Simulation summary

Si: silicon with 1 C, 2 O and 2 H added, structure 25d58e by PBEsol → energy referenced to the starting point -6.96 eV